Simulation summary

a (0 1 0)-oriented Mg4Se3Te surface (#8) (4.3 Å slab) was studied in DFT-PBEsol, where its avg. NN distance r_NN equals 2.534 angstrom, its film thickness measured between the outermost atomic centers equals 3.274 angstrom and its shortest nearest-neighbor distance equals 2.505 angstrom.
The (11-20) surface of ferroelectric LiTaO3 (R3c) (7.7 Å film) was studied in DFT-PBEsol, where its avg. NN distance r_NN equals 1.903 angstrom, its film thickness measured between the outermost atomic centers equals 7.620 angstrom and its shortest nearest-neighbor distance equals 1.793 angstrom.
Within DFT-PBE, a (1 0 0)-oriented SnSrN2 surface (#129) (6.0 Å slab) is found to have an avg. NN distance r_NN of 2.193 angstrom, a film thickness measured between the outermost atomic centers of 4.129 angstrom and a shortest nearest-neighbor distance of 2.030 angstrom.
a (1 1 0)-oriented TiHfN2 surface (#123) (8.7 Å slab) was studied in DFT (LDA), where its avg. NN distance r_NN equals 2.067 angstrom, its film thickness measured between the outermost atomic centers equals 6.600 angstrom and its shortest nearest-neighbor distance equals 1.946 angstrom.
a (1 1 0)-oriented SrEuO2 surface (#123) (7.7 Å slab) was studied in DFT-PBE, where its avg. NN distance r_NN equals 2.501 angstrom, its film thickness measured between the outermost atomic centers equals 5.261 angstrom and its shortest nearest-neighbor distance equals 2.407 angstrom.
a (1 1 0)-oriented GaNi2Mg surface (#225) (4.1 Å slab) was studied in DFT-r2SCAN, where its avg. NN distance r_NN equals 2.466 angstrom, its film thickness measured between the outermost atomic centers equals 2.975 angstrom and its shortest nearest-neighbor distance equals 2.437 angstrom.
Within DFT-PBE, a (1 0 0)-oriented Ga2InAs3 surface (#119) (10.4 Å slab) is found to have an avg. NN distance r_NN of 2.522 angstrom, a film thickness measured between the outermost atomic centers of 9.002 angstrom and a shortest nearest-neighbor distance of 2.461 angstrom.
Within DFT-PBE, a (1 0 0)-oriented V3B2 surface (#127) (8.6 Å slab) is found to have an avg. NN distance r_NN of 2.035 angstrom, a film thickness measured between the outermost atomic centers of 7.469 angstrom and a shortest nearest-neighbor distance of 1.727 angstrom.
The (10-10) facet of tungsten mononitride (WN) (#186) (5.0 Å slab) was studied in DFT-r2SCAN (remark: doubtful: the cells may differ in a second way, such as a distortion that only some of them made, so their differences needn't come from the stated change), where its avg. NN distance r_NN equals 1.905 angstrom, its film thickness measured between the outermost atomic centers equals 3.417 angstrom and its shortest nearest-neighbor distance equals 1.905 angstrom.
Within PBE+D3(BJ), a sheet of Fe2AsI (P4mm) (4 layers) is found to have an avg. NN distance r_NN of 2.487 angstrom.
Within DFT-PBEsol, a (10-10)-oriented NbTa2N3 surface (#190) (13.5 Å slab) is found to have an avg. NN distance r_NN of 2.042 angstrom, a film thickness measured between the outermost atomic centers of 12.45 angstrom and a shortest nearest-neighbor distance of 1.964 angstrom.
The (1 1 0) facet of tantalum monophosphide (TaP) (#109) (5.9 Å slab) was studied in DFT-PBEsol, where its avg. NN distance r_NN equals 2.454 angstrom, its film thickness measured between the outermost atomic centers equals 4.860 angstrom and its shortest nearest-neighbor distance equals 2.352 angstrom.
a (11-20)-oriented CuCo surface (#166) (8.6 Å slab) was studied in DFT-PBEsol, where its avg. NN distance r_NN equals 2.389 angstrom, its film thickness measured between the outermost atomic centers equals 7.414 angstrom and its shortest nearest-neighbor distance equals 2.295 angstrom.
a (1 0 0)-oriented Si3C2Ge surface (#119) (4.9 Å slab) was studied in DFT-PBEsol, where its avg. NN distance r_NN equals 1.950 angstrom, its film thickness measured between the outermost atomic centers equals 4.647 angstrom and its shortest nearest-neighbor distance equals 1.823 angstrom.
Within DFT-PBE, a (0001)-oriented beta-trisilicon tetranitride surface (7.3 Å slab) is found to have an avg. NN distance r_NN of 1.693 angstrom, a film thickness measured between the outermost atomic centers of 6.444 angstrom and a shortest nearest-neighbor distance of 1.618 angstrom.
Within DFT-PBE, a (11-20)-oriented NbTaLi2O6 surface (#148) (5.2 Å slab) (remark: doubtful: the cells may differ in a second way, such as a distortion that only some of them made, so their differences needn't come from the stated change) is found to have an avg. NN distance r_NN of 1.883 angstrom, a film thickness measured between the outermost atomic centers of 4.783 angstrom and a shortest nearest-neighbor distance of 1.782 angstrom.
a (11-20)-oriented GaCuPtAs surface (#156) (5.7 Å slab) was studied in DFT-PBEsol, where its avg. NN distance r_NN equals 2.429 angstrom, its film thickness measured between the outermost atomic centers equals 3.971 angstrom and its shortest nearest-neighbor distance equals 2.364 angstrom.
Within DFT (LDA), a (0 0 1)-oriented ZnLi surface (#227) (7.4 Å slab) is found to have an avg. NN distance r_NN of 2.547 angstrom, a film thickness measured between the outermost atomic centers of 6.606 angstrom and a shortest nearest-neighbor distance of 2.463 angstrom.
Within DFT-PBE, the (10-10) surface of MnPtTe2 (P-3m1) (3.7 Å film) is found to have an avg. NN distance r_NN of 2.753 angstrom, a film thickness measured between the outermost atomic centers of 2.569 angstrom and a shortest nearest-neighbor distance of 2.729 angstrom.
Within DFT-PBEsol, a (0 1 0)-oriented NiCoGeSi surface (#26) (5.8 Å slab) is found to have an avg. NN distance r_NN of 2.244 angstrom, a film thickness measured between the outermost atomic centers of 4.502 angstrom and a shortest nearest-neighbor distance of 2.211 angstrom.
Within DFT-PBEsol, a (0 0 1)-oriented beta-antimony dioxide surface (#15) (3.9 Å slab) is found to have an avg. NN distance r_NN of 1.934 angstrom, a film thickness measured between the outermost atomic centers of 2.432 angstrom and a shortest nearest-neighbor distance of 1.893 angstrom.
Within DFT-PBEsol, the (11-20) surface of CsLuS2 (P63/mmc) (9.9 Å film) is found to have an avg. NN distance r_NN of 2.773 angstrom, a film thickness measured between the outermost atomic centers of 9.252 angstrom and a shortest nearest-neighbor distance of 2.515 angstrom.
Within DFT-PBE, a (1 0 0)-oriented W2Nb surface (#139) (8.0 Å slab) is found to have an avg. NN distance r_NN of 2.669 angstrom, a film thickness measured between the outermost atomic centers of 6.551 angstrom and a shortest nearest-neighbor distance of 2.552 angstrom.
Within DFT-PBEsol, a (11-20)-oriented Be2K2AsP surface (#187) (3.8 Å slab) is found to have an avg. NN distance r_NN of 2.387 angstrom, a film thickness measured between the outermost atomic centers of 2.883 angstrom and a shortest nearest-neighbor distance of 1.982 angstrom.
Within DFT-PBEsol, the (11-20) surface of GaBSb2 (P3m1) (6.0 Å film) is found to have an avg. NN distance r_NN of 2.227 angstrom, a film thickness measured between the outermost atomic centers of 4.622 angstrom and a shortest nearest-neighbor distance of 1.693 angstrom.
A 2D slab of tetragonal tin(II) oxide (5 ML) was studied in PBE+D3(BJ), where its avg. NN distance r_NN equals 2.244 angstrom, its distance between the outermost atomic planes equals 21.47 angstrom and its average layer-to-layer distance equals 4.780 angstrom.
Within DFT-PBEsol, a (0001)-oriented RuCo3 surface (#194) (4.0 Å slab) is found to have an avg. NN distance r_NN of 2.413 angstrom, a film thickness measured between the outermost atomic centers of 1.947 angstrom and a shortest nearest-neighbor distance of 2.404 angstrom.
a (1 1 0)-oriented Co2BeSi surface (#225) (9.4 Å slab) was studied in DFT-PBEsol, where its avg. NN distance r_NN equals 2.266 angstrom, its film thickness measured between the outermost atomic centers equals 7.676 angstrom and its shortest nearest-neighbor distance equals 2.229 angstrom.
Within PBE+D3(BJ), a sheet of MgSn2O3 (C2/m) (1 layer) is found to have an avg. NN distance r_NN of 2.066 angstrom, a distance between the outermost atomic planes of 2.445 angstrom, a unit cell dimension a of 5.494 angstrom and a unit-cell edge length b of 16.36 angstrom.
The (010) surface of GeSi2C2Sn (Cm) (5.2 Å film) was studied in DFT-PBE, where its avg. NN distance r_NN equals 1.994 angstrom, its film thickness measured between the outermost atomic centers equals 4.620 angstrom and its shortest nearest-neighbor distance equals 1.784 angstrom.
a (1 1 0)-oriented AlNaAsI surface (#69) (11.7 Å slab) was studied in DFT-PBE, where its avg. NN distance r_NN equals 2.657 angstrom, its film thickness measured between the outermost atomic centers equals 10.96 angstrom and its shortest nearest-neighbor distance equals 2.355 angstrom.
Within DFT-PBEsol, a (110) slab of CdHf (roughly 9 Å in thickness, a {100} face of the cubic parent, outermost cadmium substituted with lithium) is found to have an avg. NN distance r_NN of 2.898 angstrom, a distance between the outermost atomic planes of 6.214 angstrom and a minimum distance d_min from a substitution site to any atom in the rest of the slab of 2.873 angstrom.